Ba2TiNbO6 (space group P4/mmm), neutral Ti-on-Ba antisite, 30-atom cell
functional: r²SCAN
near-Fermi-level density of states (DOS, window half-width ≈ 0.4 eV): 0.270 states/eV per atom

ordered Hf₀.₆Zr₀.₄N (space group C2/m, monoclinic), Sn substituting for Zr, 1 out of 6
functional: GGA-PBEsol
near-Fermi-level density of states (DOS, window half-width ≈ 0.4 eV): 0.286 states/eV per atom

CNb₂Sn MAX phase, Sb substituting for Sn, 25% Sb substitution
functional: GGA-PBE
near-Fermi-level density of states (DOS, window half-width ≈ 0.4 eV): 0.498 states/eV per atom

Zr2Ga (space group I4/mcm)
functional: r²SCAN
near-Fermi-level density of states (DOS, window half-width ≈ 0.4 eV): 0.918 states/eV per atom

Se₂SnTe₂Ti, freestanding sheet
functional: GGA-PBEsol
remark: doubtful: the cell's symmetry or starting geometry may have kept it from a lower structure
near-Fermi-level density of states (DOS, window half-width ≈ 0.4 eV): 0.384 states/eV per atom

rhombohedral Sb (space group R-3m), neutral N interstitial, 32-atom cell
functional: LDA
near-Fermi-level density of states (DOS, window half-width ≈ 0.4 eV): 0.281 states/eV per atom

Mo₂Zr (space group I4₁/amd, tetragonal), neutral Mo vacancy, biaxial ε_∥ = -0.8% on (001), 24 atoms/cell
functional: GGA-PBEsol
near-Fermi-level density of states (DOS, window half-width ≈ 0.4 eV): 0.843 states/eV per atom

C₇Ta₅Zr₂ (space group C2/m, monoclinic), neutral Zr vacancy, 28-site supercell
functional: GGA-PBE
near-Fermi-level density of states (DOS, window half-width ≈ 0.4 eV): 0.242 states/eV per atom